Computed values

MnCr7 (I4/mmm); PBEsol (remark: doubtful); mean density of states in a window of roughly ±0.2 eV centred on EF: 0.750 states/eV per atom; G_VRH: 135.4 GPa; polycrystalline Young's modulus (Hill): 343.1 GPa; c11: 416.7 GPa; c12: 197.5 GPa; c13: 120.3 GPa